{"compound": "CF3C(O)2CHC(CF3)O* on Ir(111)", "method": "RPBE//rev-vdW-DF2", "remark": "the same calculation in rev-vdW-DF2 missed its lab check", "reaction energy of formation from gaseous H2O, CH4, HF and H2 [eV]": 12.80}
{"compound": "aluminum", "space_group": "Fm-3m", "system": "La solute atom at an Al lattice site, coherent TB on (111),, relative to its site in the bulk", "method": "PBEsol on rescaled r2SCAN geometries (VASP)", "remark": "not checked against measurements; the reference site may not be converged", "segregation energy in a hexagonally stacked layer 0.0 Å from the fault centre [eV]": -0.152, "site energy ΔE in a cubic (ABC) stacking environment, 2.3 Å from the central plane of the planar defect [eV]": -0.156}